DFT results

silicon(IV) oxide [P4₁2₁2, #92], α-cristobalite structure, in shear on (011) along [100], other stresses relaxed by r2SCAN meta-GGA → strain normal to the shear plane at 21% shear strain -2.1 %, strain normal to the shear plane at 24.5% shear strain -2.9 %, strain normal to the shear plane at 28% shear strain -3.8 %, strain normal to the shear plane at 31.5% shear strain -4.8 %, strain normal to the shear plane at 35% shear strain -5.7 %, strain normal to the shear plane at 38.5% shear strain -6.7 %